DFT results

Y₅Ge₄(1 0 0) surface (Cmce) by DFT (r2SCAN) (remark: on (100), C next to Y, H to Ge) => E_ads(dissociated CH₄, adjacent fragments, r2SCAN) -0.41 eV